Crystal & Space group & System & Method & Remark & Prefactor A of the repulsive energy per unit length A/w² between steps a distance w apart [meV Å] \\
\hline
Al & Fm-3m & A step (close-packed, with a square microfacet) on the (111) surface, unreconstructed, one layer high & LDA on rescaled PBEsol geometries & not checked against measurements; not converged with the slab's thickness or the k-mesh; not resolved from the numerical error & 153 \\
cubic RuAl & Pm-3m, no. 221 & [1-10]-oriented step edge on the (110) face, non-reconstructed, one atomic layer in height & LDA on rescaled PBEsol geometries & not checked against measurements; not converged with the slab's thickness or the k-mesh; not resolved from the numerical error & 336 \\
cubic Rh & Fm-3m, no. 225 & [010]-oriented step edge on the (100) face, non-reconstructed, one atomic layer in height & r²SCAN+rVV10 on rescaled PBEsol geometries & not checked against measurements; run without spin, though a magnetic state lies lower; not resolved from the numerical error & 67 \\
cubic Cu & Fm-3m, no. 225 & close-packed B-type step (triangular microfacet) on the (111) surface, non-reconstructed, one atomic layer in height & RPBE on rescaled PBEsol geometries & not checked against measurements; fitted to a few narrow terraces & 195 \\